Computed values

compound	case	theory	remark	result
α-cristobalite SiO2(101) with 4.9 single Si-OH groups per nm²	etch step (*O)3Si(OH) + HF(g) → (*O)2SiF(OH) + *OH (HF breaking the Si-O back bond, with a neighbouring group of the surface as the proton's relay), 1.63 nm² slab cell	rev-vdW-DF2//r2SCAN+rVV10	r2SCAN+rVV10 missed its lab check on barriers; a lower path may exist	activation barrier (from the adsorbed state) 2.08 eV; transition-state energy (relative to the separated reactants) 1.43 eV; reverse barrier 1.13 eV
bare Si(100), with buckled dimers (p(2×2))	etch step (*Si)2(*SiCl)SiCl → (*Si)2SiCl2 + *Si (Cl moving from its neighbour; once the site has reacted with 1 Cl2), 1.18 nm² cell	rev-vdW-DF2//r2SCAN+rVV10	r2SCAN+rVV10 missed its lab check on barriers	activation barrier 1.63 eV